Computed values

| Formula | Case | Theory | Remark | Lattice thermal conductivity at 300 K for a defect concentration of 1 × 10²¹ cm⁻³ [W m-1 K-1] |
|---|---|---|---|---|
| beta-silicon carbide | Cu incorporated on the Si sublattice, q = -1, 2 unpaired spins, without phonon-carrier scattering | PBEsol (partly with r2SCAN force constants) + T-matrix and Boltzmann transport | the same calculation in r2SCAN missed its lab check on dopants that give free carriers; the defect's scattering is probably a little low; leaves out scattering by the defect's spin or reorientation; may not be converged in the phonon mesh; rough, as it's largely extrapolated to long waves; rough, as its electronic state depends on the k-points; sensitive to a small gap between the defect's levels | 24.2 |